DFT results

We ran r²SCAN on rock-salt HfN and found that its E_coh is 7.45 eV per atom. Experimentally, it has a cohesive energy of 7.99 eV per atom (NaCl type).

We ran diffusion Monte Carlo on γ-InSe (after r2SCAN+rVV10 structural relaxation) and found that its E_coh is 3.23 eV per atom.